DFT results

Q: What does r2SCAN give for neutral H at an interstitial site (Hᵢ) in Pd₄AuAl (C2/m) (36 atoms per supercell)?
A: The density of states within about 0.4 eV of the Fermi energy is 0.454 states/eV per atom.

Task: estimate the LDA result for CrB-type YSi (Cmcm).
Answer: density of states within about 0.4 eV of the Fermi energy 0.554 states/eV per atom

Task: estimate the SOGGA11 result for Te replacing As (Te_As) in Ga₄NPAs₂ (Amm2) (1-in-8 replacement).
Answer: calculated energy of the lowest unoccupied state relative to the highest occupied state 0.000 eV

Task: estimate the PBEsol result for Cs2AuMnBr6 (I4/mmm).
Answer: largest atomic spin magnetic moment 3.742 μ_B